Simulation summary

crystal, case, functional, entropy of reaction at 298 K and 1 bar [J/(mol K)], ΔZPE_rxn [kJ/mol]
gas-phase reaction Si(CH3)3(OCH3) + SiF(OH)(OSiH3)2 → Si(CH3)3(OSiF(OSiH3)2) + CH3OH, second reactant: a molecular model of a silanol beside a fluoride; surface modeled: silica, ωB97X-D3(BJ), -34.3, 2.3